| crystal | symmetry | method | result |
|---|---|---|---|
| NaBaAgHfSe4 | I-4 | HSE06 hybrid DFT | atomic volume 29.5 Å^3/atom |
| Ca₄H₇F | P4̄3m | r2SCAN meta-GGA | formation enthalpy -1.10 eV/atom |